Computed values

At the LMBJ level, Ra4Sr2Se3S3 (space group C2) (remark: doubtful) shows a m$_h$* (harmonic average over directions) of 0.826 m0.